DFT results

| Compound | Symmetry | Case | Method | Remark | Result |
|---|---|---|---|---|---|
| costibite CoSbS | Pmn21 | Ga substituting for Co, 1 in 8 | GGA-PBEsol | doubtful: the average over energy may be far from the value at the Fermi level itself, and can even change the other way | density of states N(E) averaged over approximately EF ± 0.4 eV 0.315 states/eV per atom |
| Sr₂HfZrO₆ | I4/m | - | GGA-PBE | - | unit-cell edge length a 5.799 Å; lattice parameter c 8.373 Å; density 6.380 g cm⁻³; average nearest-neighbour interatomic distance 2.200 Å; separation of the closest pair of atoms 2.088 Å |
| CdI2-type HfS₂ | - | isolated sheet, 1 layer | r2SCAN meta-GGA | - | electron affinity (EA) 5.1 eV |
| In4Ga2TeSe5 | Cm | - | PBE+D4 | - | calculated min. direct gap 0.342 eV |